DFT results

r2SCAN run on B33 ZrNi in Cmcm, (001) surface, 6.1 Å film finished: density of electronic states g(E) within roughly 0.2 eV on either side of the Fermi level = 1.015 states/eV per atom
r2SCAN run on Nb₃HfN₄(100) surface in Imm2, No. 44, film thickness 4.5 Å (remark: doubtful: it includes the strain energy of another functional's geometry) finished: E_surf = 2.61 J/m^2
PBEsol run on Ba2CuO3 in Immm, neutral Ba vacancy, 30-atom cell finished: avg. 1NN radial relaxation around the defect (+ outward, − inward) = 0.191 angstrom, greatest distance moved by any host atom = 0.229 angstrom
PBEsol run on PbVO3 in P4mm, neutral O vacancy (2-fold site), 30-atom cell finished: avg. 1NN radial relaxation around the defect (+ outward, − inward) = 0.180 angstrom, greatest distance moved by any host atom = 0.217 angstrom
r2SCAN run on Hg5S3Te2 in R3m, (11-20) surface, 4.4 Å film finished: avg. NN distance rNN = 2.520 angstrom, slab thickness d between the centres of the outermost atoms = 3.114 angstrom, smallest interatomic separation = 2.452 angstrom
vdW-DF2 run on VGaO3 in R-3 finished: largest atomic spin magnetic moment = 1.781 μB
PBE+D3(BJ) run on PbO in Pmn2₁, No. 31, 2D sheet, 4 ML finished: avg. NN distance rNN = 2.246 angstrom, height difference Δz between the highest and lowest atoms = 20.72 angstrom, average layer spacing d_avg = 5.984 angstrom
vdW-DF-cx run on Bi₂La(110) surface in Cmce, No. 64, film thickness 6.9 Å (remark: doubtful) finished: density of electronic states g(E) within roughly 0.2 eV on either side of the Fermi level = 0.380 states/eV per atom
HSE06 run on B₂NP(112̄0) surface in R3m, No. 160, film thickness 8.7 Å finished: computed band gap Eg = 1.10 eV
r2SCAN run on Ga4TeSeS2, sheet (remark: doubtful) finished: ionization energy = 5.80 eV
PBE run on hexagonal diamond Si in P63/mmc, (11-20) surface, 5.7 Å film, hydrogen-capped finished: ionization energy = 5.23 eV
PBEsol run on alpha′-Ag3In in Pm-3m, Zn substituting for In, 1 in 8 finished: lattice constant a = 4.121 angstrom, ⟨dNN⟩ (dopant site, 12-fold coordination) = 2.868 angstrom, change in cell volume per atom = -1.084 %